DFT results

- freestanding (011)-oriented monoclinic HfO$_{2}$ (P21/c) thin film with a thickness of 8 cation layers, with 4 adsorbed H$_{2}$O per face in a 37 Å² surface unit cell: one-shot HSE06 on r²SCAN+rVV10 orbitals and geometries (remark: not checked against measurements; some molecules are loosely bound and turn easily; sensitive to the arrangement of H) ionization energy shift with respect to the bare film (referenced to the bulk band edge, average of both faces) -1.14 eV
- CH$_{2}$C(O)O on the (111) surface of nickel: RPBE//rev-vdW-DF2 (remark: the same calculation in rev-vdW-DF2 missed its lab check) E$_{f}$ [CH$_{4}$(g)/H$_{2}$O(g)/H$_{2}$(g) reference] 3.98 eV
- Si(111) surface with each topmost Si atom bonded to one H atom, etch step (*Si)SiHCl2 + HF(g) → *SiH + SiHCl2F(g) (HF breaking the last Si-Si back bond), 1.15 nm² slab model: r²SCAN+rVV10 Si-F distance at the transition state (a bond that the reaction forms) 1.93 Å, Si-H distance at the transition state (a bond that the reaction forms) 1.82 Å, fluorine–hydrogen separation in the transition state for the bond that breaks 1.18 Å, scissile Si–Si bond length in the transition-state geometry 2.57 Å, transition-state imaginary frequency ν‡ (lower limit) 985 cm⁻¹
- a-SiO$_{2}$ surface at a coverage of 4.1 OH/nm², band of the bend of OH bonded to Si (mixed with the Si-O stretch of OH bonded to Si; motion of the slab's own bonds; the 3rd highest in wavenumber of 3 such; one mode per cell) at the reacting site after the step O-H* + SiH3(NiPr2) → O-SiH3* + HNiPr2, A$_{cell}$ = 1.5 nm²: r²SCAN+rVV10 (remark: not checked against measurements; one small patch, and a learned potential made the glass; the product may have lower forms; less sure, as it couples to atoms that were held) IR intensity per cell with the field normal to the surface 43 km/mol
- gas-phase reaction C2H4 → C2H2 + H2: RPBE//PBE0-D3(BJ) (remark: not checked against measurements) reaction enthalpy at 298 K 175.2 kJ/mol
- S at the asymmetric 52.2° grain boundary (3 -4 0)/(2 -11 10) (Σ75) in bcc W, lowest arrangement found, 2.66 solute atoms per nm²: DFT (r2SCAN) nearest-neighbor S-W distance (shortest) 2.33 Å, ⟨q$_{Bader}$⟩ of solute S -1.26 e, mean volume of the Voronoi polyhedra centred on solute sulfur atoms 14.2 Å³
- clean Ru(0001) surface, C atom (in CH3; bonded to 3 H, and to 3 Ru of the surface) of the adsorbed product of the step SiMe3* → SiMe2* + Me* (earlier: SiMe3(NMe2) dissociates at its bond to NMe2), adsorption density 0.99 nm⁻²: PBEsol ΔSCF on r²SCAN+rVV10 geometries (remark: its lab check passed, but had no case like this; the product may have lower forms) C 1s XPS peak position on a Fermi-referenced binding-energy scale calibrated with one measured line 284.30 eV
- the gas-phase dissociation GaH(NMe2)⁻ → GaH + NMe2⁻: ωB97M-V//ωB97X-D3(BJ) (remark: not checked against measurements) energy of dissociation at 0 K 2.43 eV
- monoclinic ordered Hf$_{0.5}$Zr$_{0.5}$O$_{2}$ [#7], Fe substitutional on Hf, polar orthorhombic phase, Hf and Zr in alternate (001) planes, charge 0, spin 3, about C1 symmetry, nucleus: O with 2 Zr at 2.02 to 2.15 Å and 1 Fe at 2.03 Å, 2.03 Å from the atom with the most spin: PBEsol on HSE06 geometries (remark: a lower, rearranged state exists; not a gapped ground state in this method) isotropic hyperfine parameter a for ¹⁷O -9.80 MHz, ¹⁷O dipolar hyperfine coupling T (A∥ = a$_{iso}$ + 2T) -2.49 MHz, local spin population from Voronoi analysis 0.155 electrons
- gaseous CF2CFCF2, name: pentafluoroallyl radical: PBE0-D3(BJ)//ωB97X-D3(BJ) (remark: this method's mean absolute error is over its lab check's limit) EA (adiabatic) 1.16 eV
- disordered RuO$_{2}$ layer on Ru(0001), with 3.8 OH per nm² (a model of ruthenium's native oxide), WF6 adsorbed, slab cell with a surface area of 1.57 nm²: transition-state theory on r²SCAN+rVV10 (remark: not checked against measurements; includes a rearrangement of the surface; one patch of a glass that a learned potential made) activation energy for molecular desorption from the Arrhenius equation at 250 °C 1.23 eV, log10 of the prefactor of molecular desorption in s⁻¹ at 250 °C 17.5, log10(k$_{des}$/s⁻¹) for molecular desorption at 150 °C 2.8, log10(k$_{des}$/s⁻¹) for molecular desorption at 250 °C 5.6, log10(k$_{des}$/s⁻¹) for molecular desorption at 350 °C 7.5, log10(k$_{des}$/s⁻¹) for molecular desorption at 450 °C 8.9
- gas-phase dissociative ionization e⁻ + AlH2(NEt2) → AlH(NEt2)⁺ + H + 2 e⁻: PBE0-D3(BJ)//ωB97X-D3(BJ) (remark: not checked against measurements) thermochemical threshold E$_{th}$(0 K) 9.53 eV